crystal, system, functional, remark, quadrupole interaction constant C_Q of the ⁷¹Ga nucleus [MHz]
non-crystalline InGaZnO4 formed by cooling at 270 kelvin per picosecond, "Ga atom (bonded to 4 O; 3.94 Å from the defect) at interstitial H (charge -1; as H on metal; nearest metals In at 1.8 Å, Zn at 2.0 Å, Zn at 2.5 Å, Ga at 3.2 Å and Zn at 3.2 Å)", LAK on r2SCAN geometries, such values missed their lab check; a learned potential made the glass; usually not the lowest form at this charge; includes a lasting rearrangement of the glass, 18.5